First-principles data

Task: estimate the r2SCAN ΔSCF on r2SCAN+rVV10 geometries result for an N atom (in C10H29N5Ta; bonded to 2 C and Ta; N-C 1.45 to 1.46 Å, N-Ta 2.06 Å; one of 2 alike) of reacted Ta(NMe2)5 (split into C8H23N4Ta (on N and Si), H (on N) and C2H6N (on Si)) on pristine β-Si3N4(0001) (coverage 0.67 × 10¹⁴ cm⁻²) (remark: its lab check passed, but had no case like this; the surface is metastable, as it has a lower form; other products may be lower).
Answer: N 1s binding energy (referenced to the vacuum level of the adsorbate-free surface, calibrated to one measured line) 403.93 eV, binding energy offset of the nitrogen 1s photoemission peak from the substrate's own peak 1.29 eV, ΔBE_initial(N 1s) vs. substrate peak 1.45 eV and screening component of the substrate-referenced nitrogen 1s binding-energy shift -0.16 eV